## WCl5 on the bare (110) surface of rutile SnO2, coverage 0.78 per nm², intact
r2SCAN+rVV10 results
remark: the gap nearly closes, so it's sensitive to the cell and method; at best metastable, as a reacted form is lower in r2SCAN+rVV10
shortest bond from adsorbate Cl to surface Sn: 2.56 Å
shortest bond from adsorbate W to surface O: 1.88 Å
largest change in W-Cl bond length on adsorption: 0.330 Å